substitutional Cl on the O site in amorphous In-Zn-O (In:Zn = 2:1), avg. over sites | HISS (remark: a learned potential made the glass; not checked against measurements; only 4 of 8 sites gave a value; a lower hop is often missed; one hop doesn't show how mobile it is; the sites that gave a value needn't be typical) | lowest single-hop barrier (charge +1, Cl moves to another place) 1.70 eV